Relaxed structures from a DFT study of Nb on Si's site at the Si core of the Frank partial of vacancy type in SiC (P63mc)

They can include metastable forms and reference structures, such as a clean host or a free molecule. Learned potentials proposed many of the starting structures, and made any amorphous part.

The defect in the dipole's cell (C360NbSi359, net moment 1 μB), relaxed in r2SCAN:
720
Lattice="15.9459 -19.0004 0.0069 16.0182 19.0004 0.1043 0 0 12.3107" pbc="T T T"
C 15.933 -9.074 0.031
Si 19.469 -8.435 0.05
C 21.249 -8.999 0.054
C 14.192 -6.488 0.051
C 19.474 -6.548 0.074
Si 15.978 -5.93 0.069
Si 21.227 -5.866 0.077
C 16.025 -4.06 0.106
C 21.229 -4 0.109
C 10.708 -3.707 0.068
Si 17.788 -3.438 0.112
Si 12.547 -3.336 0.104
Si 22.962 -3.304 0.071
C 8.989 2.864 0.12
Si 21.247 3.991 0.147
C 10.689 5.604 0.117
Si 7.117 5.745 0.067
C 16.01 5.93 0.124
C 21.275 5.852 0.107
Si 12.457 6.374 0.12
Si 17.77 6.572 0.116
C 7.125 7.653 0.065
C 12.468 8.253 0.097
C 17.769 8.465 0.091
Si 10.658 8.68 0.087
Si 15.992 9.079 0.091
C 10.661 10.564 0.067
C 26.621 -3.361 0.236
C 17.868 -1.565 0.152
C 12.69 -1.511 0.188
Si 10.98 -0.87 0.236
Si 16.129 -0.935 0.162
Si 21.336 -0.909 0.16
C 16.123 0.93 0.195
Si 14.388 1.55 0.209
Si 19.533 1.554 0.223
C 14.293 3.41 0.164
C 19.49 3.424 0.157
Si 10.734 3.745 0.155
Si 16.031 4.057 0.154
C 11.043 0.919 0.295
C 21.267 0.92 0.306
Si 9.223 1.024 0.399
Si 6.357 0.232 1.223
C 4.495 -0.355 1.343
C 25.259 0.459 1.344
C 7.999 -3.316 1.406
C 2.634 -2.9 1.443
Si 4.461 -2.304 1.417
Si 0.796 0.327 1.424
C 16.786 -16.75 1.468
C 18.618 -14.199 1.519
C 13.233 -14.037 1.499
Si 15.031 -13.487 1.512
Si 20.406 -13.518 1.548
C 15.041 -11.57 1.542
C 9.73 -11.098 1.517
Si 13.285 -10.822 1.536
C 7.945 -8.385 1.501
Si 11.512 -8.146 1.538
C 6.166 -5.673 1.475
Si 7.97 -5.222 1.461
Si 24.219 -1.099 1.543
C 30.904 -0.302 1.537
Si 27.19 0.533 1.479
C 6.35 2.286 1.479
Si 2.666 2.88 1.468
C 20.4 -11.589 1.575
Si 18.606 -10.996 1.562
C 18.595 -9.097 1.582
C 13.264 -8.93 1.555
C 23.922 -8.75 1.602
Si 16.827 -8.457 1.578
Si 22.115 -8.307 1.597
C 16.839 -6.568 1.605
C 22.114 -6.438 1.612
C 11.517 -6.264 1.556
Si 18.603 -5.937 1.616
Si 13.337 -5.832 1.592
Si 23.861 -5.711 1.603
C 18.633 -4.065 1.648
C 13.395 -3.983 1.639
C 23.842 -3.889 1.601
Si 20.379 -3.405 1.65
Si 9.817 -3.01 1.61
Si 25.498 -2.972 1.644
C 29.151 -2.925 1.587
C 27.366 2.521 1.562
Si 29.189 3.028 1.574
Si 8.038 3.307 1.633
Si 23.877 3.8 1.577
C 8.029 5.217 1.619
C 23.932 5.647 1.588
Si 25.754 6.004 1.6
Si 9.776 6.096 1.647
Si 20.415 6.509 1.644
C 9.796 7.98 1.629
Si 7.98 8.372 1.606
C 15.125 8.421 1.635
C 20.418 8.392 1.621
Si 23.994 8.725 1.608
Si 13.331 8.938 1.632
Si 18.656 9.078 1.625
C 13.323 10.837 1.608
C 18.643 10.977 1.606
Si 11.513 11.287 1.609
Si 22.203 11.417 1.602
Si 16.86 11.634 1.604
C 11.503 13.196 1.603
C 16.845 13.556 1.582
Si 13.224 14.09 1.584
Si 18.642 14.175 1.575
Si 14.997 16.76 1.564
Si 15.178 -3.418 1.651
C 15.274 -1.554 1.699
C 20.476 -1.544 1.691
Si 13.548 -0.915 1.725
Si 18.721 -0.936 1.698
Si 16.955 1.563 1.734
C 11.679 3.321 1.706
C 16.894 3.439 1.697
C 22.092 3.36 1.69
Si 13.41 3.99 1.698
Si 18.64 4.057 1.692
C 13.372 5.841 1.664
C 18.641 5.933 1.659
Si 15.126 6.536 1.659
C 9.95 -1.179 1.804
C 13.567 0.927 1.758
C 18.692 0.929 1.753
Si 11.828 1.507 1.809
Si 22.165 1.515 1.881
C 8.765 -0.068 2.046
C 7.283 -0.558 2.611
Si 24.479 1.275 2.829
Si 7.182 -2.509 2.9
Si 3.57 0.307 2.916
C 14.042 -16.691 3.003
Si 15.875 -16.097 3.012
C 15.913 -14.172 3.046
Si 12.381 -13.297 3.043
Si 8.846 -7.848 3.04
C 8.832 -5.948 3.018
Si 5.315 -4.946 3.006
C 5.349 -3.002 2.966
C 1.724 -0.323 2.953
C 28.063 -0.269 3.04
C 3.588 2.239 2.999
Si 5.405 2.909 3.026
Si 17.713 -13.555 3.062
C 17.716 -11.637 3.093
C 12.383 -11.383 3.07
Si 15.941 -10.969 3.087
Si 21.263 -10.886 3.122
Si 10.636 -10.568 3.06
C 15.933 -9.074 3.109
C 21.25 -8.997 3.13
C 10.599 -8.677 3.07
Si 14.176 -8.366 3.101
Si 19.47 -8.435 3.127
Si 24.797 -8.044 3.141
C 14.192 -6.488 3.128
C 24.799 -6.171 3.14
Si 15.977 -5.93 3.147
Si 10.66 -5.571 3.095
Si 26.523 -5.273 3.142
C 10.708 -3.707 3.145
Si 22.983 -3.318 3.139
Si 28.169 -2.333 3.106
C 23.147 -1.421 3.113
Si 29.966 0.357 3.072
C 24.698 3.093 3.094
Si 26.543 3.326 3.111
C 5.383 4.871 3.08
C 26.601 5.248 3.135
Si 7.117 5.745 3.144
Si 23.074 6.331 3.139
C 7.125 7.653 3.143
C 23.077 8.205 3.145
C 10.662 10.556 3.146
C 21.305 10.848 3.143
C 15.977 10.981 3.147
Si 14.178 11.55 3.143
Si 19.54 11.587 3.141
C 14.154 13.492 3.123
C 19.531 13.508 3.118
Si 15.936 14.188 3.118
C 15.922 16.118 3.1
Si 17.74 16.752 3.085
C 19.477 -6.547 3.15
Si 21.231 -5.866 3.153
C 16.023 -4.06 3.185
C 21.245 -4 3.175
Si 17.785 -3.437 3.191
Si 12.546 -3.336 3.182
C 26.499 -3.341 3.158
C 17.865 -1.564 3.231
Si 16.127 -0.935 3.241
Si 21.351 -0.913 3.231
C 8.989 2.864 3.198
C 14.293 3.41 3.242
C 19.492 3.423 3.235
Si 10.734 3.745 3.232
Si 21.248 3.991 3.225
Si 16.032 4.057 3.232
C 10.689 5.603 3.194
C 16.011 5.93 3.202
C 21.276 5.852 3.184
Si 12.458 6.373 3.198
Si 17.771 6.572 3.194
C 12.468 8.251 3.175
C 17.769 8.464 3.169
Si 10.659 8.676 3.166
Si 21.322 8.957 3.156
Si 15.993 9.078 3.169
C 12.689 -1.511 3.265
Si 10.98 -0.869 3.314
C 16.123 0.931 3.273
Si 14.388 1.551 3.287
Si 19.537 1.552 3.301
C 11.043 0.919 3.373
C 21.274 0.917 3.382
Si 9.223 1.024 3.476
Si 6.357 0.232 4.3
C 4.496 -0.355 4.421
C 25.257 0.459 4.422
C 16.784 -16.752 4.545
Si 7.97 -5.222 4.539
C 7.999 -3.316 4.484
C 2.639 -2.9 4.52
Si 4.464 -2.304 4.494
Si 0.794 0.325 4.501
Si 2.666 2.879 4.546
C 18.617 -14.2 4.597
C 13.232 -14.037 4.577
Si 15.031 -13.488 4.59
Si 20.406 -13.518 4.625
C 15.04 -11.57 4.62
C 9.73 -11.098 4.595
Si 18.606 -10.996 4.639
Si 13.285 -10.822 4.613
C 13.263 -8.93 4.632
C 7.945 -8.385 4.578
Si 11.512 -8.146 4.616
C 11.517 -6.265 4.634
C 6.166 -5.673 4.553
C 29.123 -2.935 4.642
Si 24.222 -1.103 4.616
C 30.898 -0.306 4.613
Si 27.186 0.531 4.555
C 6.35 2.286 4.557
C 27.365 2.521 4.639
Si 14.984 16.755 4.63
C 20.4 -11.589 4.652
C 18.596 -9.097 4.659
C 23.923 -8.749 4.679
Si 16.827 -8.457 4.655
Si 22.116 -8.307 4.674
C 16.84 -6.568 4.682
C 22.114 -6.439 4.689
Si 18.605 -5.937 4.692
Si 13.336 -5.832 4.67
Si 23.863 -5.713 4.679
C 18.639 -4.064 4.721
C 13.393 -3.983 4.717
C 23.839 -3.893 4.677
Si 15.176 -3.418 4.728
Si 20.389 -3.404 4.721
Si 9.817 -3.01 4.688
Si 25.492 -2.977 4.67
Si 29.188 3.027 4.651
Si 8.038 3.307 4.71
Si 23.877 3.8 4.654
C 8.029 5.217 4.696
C 23.932 5.647 4.666
C 13.372 5.84 4.741
C 18.641 5.932 4.736
Si 25.753 6.004 4.678
Si 9.776 6.094 4.725
Si 15.126 6.536 4.737
Si 20.415 6.509 4.721
C 9.795 7.977 4.707
Si 7.98 8.372 4.684
C 15.124 8.422 4.712
C 20.418 8.392 4.699
Si 23.994 8.725 4.686
Si 13.33 8.939 4.709
Si 18.656 9.078 4.703
C 13.321 10.838 4.686
C 18.644 10.977 4.684
Si 11.512 11.293 4.68
Si 22.203 11.417 4.679
Si 16.861 11.633 4.681
C 11.502 13.207 4.667
C 16.847 13.555 4.66
Si 13.223 14.085 4.658
Si 18.644 14.175 4.653
C 15.272 -1.553 4.777
C 20.483 -1.544 4.762
Si 13.546 -0.915 4.803
Si 18.725 -0.937 4.772
C 13.567 0.927 4.836
C 18.694 0.928 4.83
Si 16.957 1.562 4.811
C 11.679 3.321 4.784
C 16.895 3.439 4.774
C 22.092 3.36 4.768
Si 13.41 3.989 4.775
Si 18.641 4.056 4.769
C 9.95 -1.179 4.882
Si 11.827 1.507 4.887
Si 22.166 1.514 4.96
C 8.765 -0.068 5.124
C 7.283 -0.558 5.689
Si 24.479 1.275 5.908
C 5.349 -3.002 6.045
Si 7.182 -2.509 5.978
C 1.724 -0.323 6.029
Si 3.57 0.307 5.993
C 14.042 -16.691 6.081
Si 15.875 -16.097 6.09
C 15.913 -14.172 6.124
Si 17.713 -13.555 6.139
Si 12.381 -13.297 6.121
C 12.383 -11.383 6.148
Si 10.636 -10.568 6.138
C 10.599 -8.677 6.148
Si 8.846 -7.848 6.118
C 8.832 -5.948 6.096
Si 5.315 -4.946 6.085
C 28.064 -0.269 6.114
Si 29.966 0.357 6.148
C 3.588 2.239 6.076
Si 5.405 2.909 6.104
C 17.716 -11.637 6.171
Si 15.941 -10.969 6.164
Si 21.263 -10.886 6.199
C 15.933 -9.074 6.186
C 21.25 -8.997 6.207
Si 14.176 -8.366 6.179
Si 19.47 -8.435 6.204
Si 24.797 -8.043 6.219
C 14.192 -6.488 6.206
C 19.477 -6.547 6.228
C 24.799 -6.171 6.216
Si 15.977 -5.93 6.224
Si 21.231 -5.866 6.231
Si 10.66 -5.571 6.173
Si 26.523 -5.272 6.206
C 10.708 -3.707 6.223
Si 22.984 -3.318 6.213
C 26.5 -3.34 6.176
Si 28.17 -2.332 6.169
C 23.147 -1.421 6.184
C 24.698 3.093 6.172
Si 26.543 3.326 6.188
C 5.383 4.871 6.157
C 26.601 5.248 6.212
Si 7.117 5.745 6.222
Si 23.074 6.33 6.217
C 7.125 7.653 6.22
C 23.077 8.205 6.223
C 17.769 8.464 6.246
Si 10.659 8.677 6.242
Si 21.322 8.957 6.234
Si 15.993 9.078 6.247
C 10.662 10.557 6.219
C 21.305 10.848 6.221
C 15.977 10.981 6.224
Si 14.178 11.551 6.219
Si 19.54 11.587 6.219
C 14.154 13.492 6.199
C 19.531 13.508 6.197
Si 15.936 14.189 6.194
C 15.923 16.118 6.166
Si 17.74 16.752 6.158
C 16.023 -4.06 6.26
C 21.246 -4 6.25
Si 17.785 -3.437 6.265
Si 12.546 -3.336 6.26
C 17.864 -1.564 6.304
C 12.689 -1.511 6.343
Si 16.127 -0.935 6.317
Si 21.35 -0.914 6.306
C 16.123 0.931 6.35
C 8.989 2.864 6.275
C 14.293 3.41 6.319
C 19.492 3.423 6.313
Si 10.734 3.745 6.311
Si 21.248 3.991 6.303
Si 16.032 4.057 6.309
C 10.689 5.604 6.272
C 16.011 5.93 6.28
C 21.276 5.852 6.262
Si 12.458 6.373 6.275
Si 17.771 6.572 6.271
C 12.468 8.252 6.253
Si 10.98 -0.869 6.392
Si 14.388 1.551 6.364
Si 19.537 1.552 6.379
C 11.043 0.919 6.451
C 21.274 0.916 6.46
Si 9.223 1.024 6.554
Si 6.357 0.232 7.378
C 4.495 -0.355 7.499
C 25.258 0.46 7.5
C 16.786 -16.75 7.623
C 6.166 -5.673 7.631
Si 7.97 -5.222 7.617
C 7.999 -3.316 7.562
C 2.634 -2.9 7.598
Si 4.461 -2.304 7.572
Si 0.796 0.328 7.577
Si 27.19 0.533 7.63
C 6.35 2.286 7.634
Si 2.666 2.879 7.623
C 18.618 -14.199 7.674
C 13.233 -14.037 7.655
Si 15.031 -13.487 7.667
Si 20.406 -13.518 7.703
C 15.041 -11.57 7.697
C 20.4 -11.589 7.729
C 9.73 -11.098 7.673
Si 18.606 -10.996 7.717
Si 13.285 -10.822 7.691
C 18.595 -9.097 7.736
C 13.264 -8.93 7.71
Si 16.826 -8.457 7.732
C 7.945 -8.385 7.656
Si 11.512 -8.146 7.694
C 11.517 -6.265 7.712
Si 13.337 -5.832 7.747
Si 25.499 -2.969 7.696
C 29.154 -2.924 7.697
Si 24.216 -1.098 7.689
C 30.904 -0.301 7.688
C 27.366 2.521 7.716
Si 29.188 3.027 7.729
Si 23.877 3.8 7.732
C 23.932 5.647 7.743
C 11.502 13.198 7.732
C 16.845 13.557 7.737
Si 13.224 14.091 7.731
Si 18.642 14.175 7.731
Si 14.998 16.76 7.696
C 23.922 -8.749 7.756
Si 22.115 -8.307 7.752
C 16.839 -6.569 7.759
C 22.114 -6.438 7.766
Si 18.603 -5.938 7.769
Si 23.861 -5.71 7.755
C 18.633 -4.065 7.795
C 13.395 -3.983 7.794
C 23.844 -3.889 7.754
Si 15.178 -3.418 7.806
Si 20.379 -3.405 7.792
Si 9.817 -3.01 7.766
C 20.474 -1.544 7.833
Si 18.72 -0.936 7.847
Si 8.038 3.307 7.788
C 22.091 3.36 7.846
Si 18.64 4.057 7.847
C 8.029 5.218 7.774
C 13.372 5.841 7.819
C 18.641 5.933 7.814
Si 25.753 6.003 7.756
Si 9.776 6.096 7.803
Si 15.126 6.536 7.814
Si 20.415 6.509 7.799
C 9.796 7.98 7.784
Si 7.98 8.372 7.761
C 15.125 8.422 7.79
C 20.418 8.392 7.777
Si 23.994 8.725 7.763
Si 13.331 8.939 7.787
Si 18.656 9.078 7.781
C 13.322 10.838 7.763
C 18.643 10.977 7.761
Si 11.513 11.288 7.751
Si 22.203 11.417 7.757
Si 16.86 11.634 7.759
C 15.274 -1.554 7.854
Si 13.548 -0.915 7.88
C 13.567 0.927 7.913
C 18.692 0.929 7.907
Si 16.956 1.563 7.888
C 11.679 3.321 7.862
C 16.894 3.44 7.852
Si 13.41 3.99 7.853
C 9.95 -1.179 7.96
Si 11.828 1.507 7.964
Si 22.165 1.514 8.038
C 8.765 -0.068 8.202
C 7.283 -0.558 8.767
Si 24.476 1.273 8.986
C 26.629 -3.355 9.095
C 5.348 -3.002 9.122
Si 7.182 -2.509 9.055
C 1.723 -0.322 9.107
Si 3.57 0.307 9.071
C 14.045 -16.687 9.158
Si 15.877 -16.094 9.168
C 15.914 -14.171 9.201
Si 17.713 -13.555 9.217
Si 12.381 -13.297 9.199
C 17.716 -11.636 9.248
C 12.382 -11.384 9.225
Si 15.941 -10.969 9.242
Si 10.636 -10.568 9.215
C 10.599 -8.677 9.226
Si 8.846 -7.848 9.195
C 8.832 -5.948 9.174
Si 5.314 -4.946 9.162
Si 28.218 -2.309 9.22
C 23.121 -1.409 9.24
C 28.079 -0.262 9.187
Si 29.972 0.364 9.225
C 3.588 2.239 9.154
Si 5.405 2.909 9.182
C 24.697 3.092 9.249
C 5.383 4.871 9.235
C 15.913 16.121 9.248
Si 17.735 16.753 9.238
Si 21.262 -10.886 9.277
C 15.933 -9.074 9.264
C 21.249 -8.999 9.284
Si 14.176 -8.366 9.256
Si 19.469 -8.435 9.282
Si 24.793 -8.043 9.297
C 14.192 -6.488 9.283
C 19.474 -6.548 9.304
C 24.791 -6.17 9.296
Si 15.978 -5.93 9.302
Si 21.227 -5.866 9.307
Si 10.66 -5.571 9.25
Si 26.524 -5.295 9.275
C 16.025 -4.06 9.339
C 21.23 -4.001 9.316
C 10.708 -3.707 9.301
Si 17.788 -3.438 9.344
Si 12.547 -3.336 9.338
Si 22.963 -3.302 9.283
Si 26.543 3.323 9.267
C 26.601 5.246 9.291
Si 7.117 5.745 9.3
C 21.276 5.852 9.34
Si 23.074 6.33 9.294
Si 17.77 6.572 9.349
C 7.125 7.653 9.298
C 23.077 8.205 9.301
C 12.468 8.253 9.33
C 17.769 8.465 9.324
Si 10.658 8.68 9.32
Si 21.322 8.957 9.311
Si 15.992 9.079 9.324
C 10.661 10.564 9.298
C 21.305 10.848 9.299
C 15.975 10.983 9.302
Si 14.176 11.553 9.297
Si 19.539 11.588 9.296
C 14.15 13.497 9.276
C 19.53 13.508 9.274
Si 15.933 14.191 9.272
C 17.867 -1.565 9.384
C 12.69 -1.511 9.421
Si 16.129 -0.935 9.395
Si 21.334 -0.908 9.376
C 16.123 0.93 9.427
Si 14.388 1.55 9.442
C 8.989 2.864 9.353
C 14.293 3.41 9.397
C 19.49 3.424 9.39
Si 10.734 3.745 9.388
Si 21.248 3.991 9.38
Si 16.031 4.057 9.387
C 10.689 5.604 9.35
C 16.01 5.93 9.357
Si 12.457 6.374 9.353
Si 10.98 -0.87 9.47
C 11.043 0.919 9.528
C 21.269 0.921 9.538
Si 19.534 1.554 9.456
Si 9.223 1.024 9.632
Si 6.357 0.232 10.456
C 7.999 -3.316 10.639
Si 4.46 -2.304 10.65
C 4.495 -0.355 10.576
C 25.244 0.453 10.576
C 16.786 -16.75 10.701
C 13.232 -14.038 10.732
Si 15.031 -13.488 10.745
C 7.945 -8.385 10.734
C 6.166 -5.673 10.709
Si 7.97 -5.222 10.695
C 2.633 -2.9 10.676
Si 0.795 0.327 10.656
Si 27.186 0.519 10.71
C 6.35 2.286 10.712
Si 2.666 2.879 10.701
C 18.618 -14.199 10.752
Si 20.406 -13.518 10.781
C 15.04 -11.57 10.775
C 20.4 -11.589 10.807
C 9.73 -11.098 10.751
Si 18.606 -10.996 10.795
Si 13.285 -10.822 10.769
C 18.595 -9.097 10.814
C 13.264 -8.93 10.788
C 23.92 -8.75 10.834
Si 16.827 -8.457 10.81
Si 22.111 -8.309 10.829
Si 11.512 -8.146 10.771
C 16.839 -6.568 10.837
C 22.104 -6.444 10.844
C 11.518 -6.264 10.789
Si 18.605 -5.937 10.848
Si 13.337 -5.832 10.825
Si 23.845 -5.701 10.834
C 23.732 -3.884 10.834
Nb 25.666 -3.061 10.82
Si 9.817 -3.01 10.843
C 29.12 -2.927 10.798
Si 24.157 -1.1 10.771
C 30.901 -0.301 10.768
C 27.365 2.514 10.794
Si 29.188 3.025 10.807
Si 23.877 3.799 10.811
C 23.932 5.646 10.821
Si 25.753 6.003 10.834
Si 7.98 8.372 10.839
Si 23.994 8.725 10.841
C 13.321 10.841 10.841
C 18.642 10.977 10.839
Si 11.512 11.294 10.835
Si 22.203 11.417 10.835
Si 16.859 11.635 10.837
C 11.505 13.217 10.823
C 16.843 13.557 10.815
Si 13.224 14.093 10.813
Si 18.641 14.175 10.808
Si 14.986 16.76 10.786
C 18.639 -4.064 10.876
C 13.395 -3.983 10.872
Si 15.178 -3.418 10.884
Si 20.39 -3.406 10.876
C 15.274 -1.554 10.932
C 20.484 -1.543 10.917
Si 18.725 -0.937 10.928
Si 8.038 3.307 10.865
C 11.679 3.321 10.939
C 16.894 3.439 10.93
C 22.091 3.36 10.924
Si 13.41 3.99 10.931
Si 18.64 4.058 10.925
C 8.029 5.218 10.852
C 13.372 5.841 10.897
C 18.64 5.933 10.892
Si 9.776 6.096 10.88
Si 15.126 6.536 10.892
Si 20.415 6.51 10.876
C 9.796 7.981 10.862
C 15.124 8.423 10.868
C 20.418 8.392 10.854
Si 13.33 8.94 10.865
Si 18.656 9.078 10.858
C 9.95 -1.179 11.038
Si 13.548 -0.915 10.958
C 13.567 0.927 10.991
C 18.692 0.928 10.985
Si 11.828 1.507 11.042
Si 16.955 1.562 10.966
Si 22.162 1.514 11.117
C 8.765 -0.068 11.28
C 7.283 -0.558 11.844
Si 7.182 -2.508 12.133
Si 3.569 0.307 12.149
Si 24.475 1.274 12.062
C 14.045 -16.687 12.236
Si 15.877 -16.094 12.245
Si 5.314 -4.946 12.24
C 5.348 -3.002 12.199
C 1.723 -0.322 12.185
C 3.588 2.239 12.232
C 15.914 -14.171 12.279
Si 17.713 -13.555 12.295
Si 12.381 -13.297 12.276
C 17.716 -11.636 12.326
C 12.383 -11.384 12.303
Si 15.941 -10.969 12.32
Si 10.636 -10.568 12.293
C 10.599 -8.677 12.303
Si 14.176 -8.366 12.334
Si 8.846 -7.848 12.273
C 8.832 -5.948 12.251
Si 10.66 -5.571 12.328
C 28.079 -0.262 12.279
Si 29.973 0.364 12.307
Si 5.405 2.909 12.259
C 24.698 3.093 12.328
Si 26.543 3.323 12.343
C 5.383 4.871 12.313
C 15.913 16.12 12.329
Si 17.735 16.753 12.316
Si 21.262 -10.886 12.355
Si 24.792 -8.043 12.374
C 24.791 -6.171 12.371
Si 26.524 -5.298 12.385
Si 28.213 -2.309 12.362
C 23.127 -1.412 12.366
C 26.601 5.247 12.368
Si 23.074 6.33 12.372
C 23.077 8.205 12.378
Si 21.322 8.957 12.389
C 21.305 10.848 12.376
C 15.975 10.983 12.38
Si 14.176 11.553 12.376
Si 19.539 11.588 12.374
C 14.15 13.497 12.356
C 19.53 13.508 12.351
Si 15.933 14.19 12.351
